InGaZnO$_{4}$ in the amorphous phase, O atom (neighbours Zn at 1.87 Å (which has 4 O), Zn at 1.97 Å (5 O), In at 2.04 Å (6 O)), defect-free, quenched sample 7, 1 eV broadening, energy scale calibrated to ZnO's measured peak; r²SCAN with a full core hole (remark: such values missed their lab check; a learned potential made the glass); leading-edge position of the O K-edge XAS at σ$_{abs}$ = 0.25 Mb 531.56 eV; E$_{centroid}$ (O K-edge XAS, 528–548 eV) 538.47 eV; O K-edge XANES peak energy (peak 1 of 3) 533.6 eV; O K-edge absorption peak energy (2nd of 3 peaks) 535.8 eV; position of the 3rd of 3 oxygen K-edge X-ray absorption peaks 537.7 eV